WC predicts that ordered NiGa0.5Al0.5 (Fm-3m) has a calculated band gap of 0.00 eV.
GGA-PBEsol gives Ti2HfGeO8 (Imm2) (fixed HfSn2GeO8 cell) a calculated smallest direct gap of 1.237 eV.
r2SCAN+D3(BJ)-ATM gives TaNS (C2/m) a static permittivity of 13.6.
GGA-PBEsol predicts that NaCsSeF6 (P312) has a calculated smallest direct gap of 4.549 eV.
SCAN predicts that cadmium germanium arsenide (CdGeAs2) (C2) has a density of states within about 0.4 eV of the Fermi level of 0.187 states/eV per atom.
GGA-PBEsol predicts that GdIr2Ga2 (I4/mmm) (-1% uniaxial strain along [001]) has a net moment of 1.42 μB per atom.
r²SCAN gives CsK2Rb2F5 (C2/m) (-2% uniaxial strain along [001]) a static permittivity of 6.6.
HSE gives Ba2SnPbO6 (Fm-3m) a mean electron mass of 0.13 electron masses.
PET-OMAD-S (machine-learned potential) predicts that AgPtY2 (Amm2) (remark: without LO-TO splitting) has a top optical phonon of 182 cm⁻¹.
GGA-PBEsol gives In2BiSbS6 (Pmn21) (+1.5% biaxial strain in the (100) plane, other dimensions held) a lowest optical phonon at the zone centre (negative if imaginary) of 19.82 cm⁻¹.
PET-OMat-S (machine-learned potential) predicts that SrPd2In (P63/mmc) (+0.5% uniaxial strain along [11-20]) (remark: without LO-TO splitting) has a top optical phonon of 171 cm⁻¹.
r2SCAN+D3(BJ)-ATM predicts that ZrSrSO6 (P312) has a volume of 13.0 Å³ per atom.